DFT results

## Hf1 N3 Sc2 (P-3m1)
OFR2 results
density of states within about 0.4 eV of the Fermi energy: 0.179 states/eV per atom

## Co1 Mn3 Mo2 (R-3m)
r2SCAN results
compression modulus: 302 GPa

## Au1 Ge1 Rh1 Se4 (Imma)
TASK results
calculated bandgap: 0.43 eV

## As6 Cs2 Na15 Rb1 (P31m)
TASK results
photon energy at which the absorption coefficient reaches 10 μm⁻¹: 2.817 eV
reflectance at 589 nm: 17.49 %
real refractive index (589 nm): 2.426
Im(ñ) at 589 nm: 0.151
real refractive index (193 nm): 1.595
Im(ñ) at 193 nm: 1.381